Computed values

Compound	Case	Functional	Remark	Result
the reaction SiBr2Cl* → SiBr2* + Cl* on Si-terminated hexagonal MoSi2(10-11)	-	harmonic transition-state theory on rev-vdW-DF2	this method missed its lab check on barriers; the surface itself rearranges	log10 of the forward rate constant in s⁻¹ at 200 °C 9.4; log10 of the forward rate constant in s⁻¹ at 300 °C 10.0; log10 of the forward rate constant in s⁻¹ at 400 °C 10.4; log10 of the reverse rate coefficient in s⁻¹ per surface site at 300 °C, for unit coverages of the reacting species 2.7
second transition structure along the aqueous pathway for H₃PO₄-facilitated Si–O scission by water in SiO₂ modeled as a Si(OH)₃-OSi(OH)F₂ cluster	3 further explicit waters, etchant at 1 mol/L, associative path; at this point: H transfer	B3LYP-D4/C-PCM	-	internuclear distance of the scissile Si–O bond to the leaving group 1.771 Å; unsigned wavenumber of the imaginary mode 605 cm-1
P42/nmc tetragonal ZrO₂, Mg on 9.38% of cation sites, compensating O vacancies on 4.69% of O sites	stress-free, Zr₂₉Mg₃O₆₁ SQS supercell, one configuration	r2SCAN+rVV10	not checked against measurements	isotropic aggregate bulk modulus, (K_V + K_R)/2 185 GPa; Hill-averaged shear modulus 67 GPa
gaseous BaI2⁻	doublet, anion of: barium diiodide	ωB97X-D3(BJ)	-	ZPE 0.019 eV